DFT results

iron(II,III) oxide (P2_1/m) was studied in r2SCAN+U, where its E_f equals -1.61 eV/atom. Measurements on Fe3O4 (Fd-3m) find a formation enthalpy of -1118.4 kJ/mol, or -1.6559 eV/atom.
Within r2SCAN meta-GGA, a (010)-oriented surface of Pt2MoO7 (P2_1/c) is found to have a VBM depth below vacuum of 7.30 eV.
Within r2SCAN meta-GGA, orthorhombic strontium molybdate(IV) is found to have a magnetic moment per atom of 0.00 μ_B/atom.
BeGeN2 (Pna2_1) was studied in r2SCAN meta-GGA, where its crystal density equals 4.96 g cm⁻³ and its cohesive energy of the solid equals 5.08 eV/atom.
Within r2SCAN+U, Lu2VO5 (P2_1/m) (remark: the magnetic order is undecided) is found to have a max. atomic moment of 0.74 μB, a net magnetization of 0.11 T and an energy gain of the FM state over the most stable alternative spin configuration of 0.0 meV per magnetic atom.
Within r2SCAN meta-GGA, Ca3(BO3)2 (R-3c) is found to have a crystal density of 3.13 g cm⁻³, a ΔE vs. competing phases of -52 meV per atom and a cohesive energy of the solid of 6.39 eV/atom. As measured, Ca3(BO3)2 (R-3c) has a density of 3.1 g/cm³ (takedaite, measured specific gravity).
Within r2SCAN meta-GGA, CaMgGe2 (P2_1/c) is found to have an atomic volume of 22.2 A^3/atom.
Within r2SCAN meta-GGA, LiMn2Al (Fm-3m) is found to have an E_f of -0.13 eV/atom.
Within HSE06 hybrid DFT, Ba3Mn2As2Te2 (Pnma) is found to have a theoretical band gap of 1.90 eV.
Within r2SCAN meta-GGA, WGaSi (P6_222) is found to have a magnetic moment per atom of 0.00 μ_B/atom.
Within r2SCAN meta-GGA, Nb4B (P4/nbm) is found to have a magnetic moment per atom of 0.00 μ_B/atom.
Ba2MnAlN3 (P2_1) was studied in r2SCAN meta-GGA, where its E_f equals -0.82 eV/atom.
TiNiGe (P6_3mc) was studied in r2SCAN meta-GGA, where its modulus of elasticity in shear equals 91 GPa and its modulus of elasticity in tension equals 229 GPa.
YIn2N3 (Pmn2_1) was studied in r2SCAN meta-GGA, where its magnetic moment per atom equals 0.00 μ_B/atom.
Within r2SCAN+U, MgFe2Al2GeV2O12 (R3) is found to have an atomic volume of 9.7 A^3/atom.
Within r2SCAN+rVV10, In2GeTe (I-42d) is found to have a compression modulus of 45 GPa.
Ba2RuO3N (Immm) was studied in r2SCAN meta-GGA, where its magnetic moment per atom equals 0.00 μ_B/atom.
Within r2SCAN meta-GGA, the (001) surface of SrCa2Fe2O5Cl2 (I4/mmm) is found to have a VBM depth below vacuum of 5.92 eV.
MgPdV2O6 (P1) was studied in r2SCAN+U (remark: the magnetic order is undecided), where its magnetic moment per atom equals 0.00 μ_B/atom.
Within r2SCAN meta-GGA, Fe3Co4Zn (P4/mbm) is found to have a max. atomic moment of 3.01 μB, a net magnetization of 1.91 T, an absolute value of the spin polarization at EF of 17 % and an energy gain of the FM state over the most stable alternative spin configuration of 184 meV per magnetic atom.
BiSb (Pmma) was studied in r2SCAN+D4, where its E_f equals 0.01 eV/atom.
NiHf2O6 (P321) was studied in r2SCAN+U, where its theoretical band gap equals 1.80 eV.
BaV3(PO4)2F2 (C2) was studied in r2SCAN+U, where its magnetic moment per atom equals 0.00 μ_B/atom.
CaMoN3 (C2/m) was studied in HSE06 hybrid DFT, where its theoretical Eg^dir equals 1.76 eV.